NO adsorbed on Mo(110), periodic surface cell of 1.12 square nanometres
functional: rev-vdW-DF2
work function (7.1 per nm²): 5.88 eV
mean Bader charge per adsorbate (7.1 per nm²): -1.28 e
work function (8.9 per nm²): 6.47 eV
mean Bader charge per adsorbate (8.9 per nm²): -1.08 e
work function (10.7 per nm²): 6.70 eV
mean Bader charge per adsorbate (10.7 per nm²): -0.87 e

pseudomorphic aluminum on ruthenium (0001), 1-monolayer film
functional: r2SCAN+rVV10
work function: 4.41 eV
shortest distance from the first layer to substrate Ru: 2.63 Å
magnitude of the top layer's Hirshfeld spin moment per atom: 0.00 μB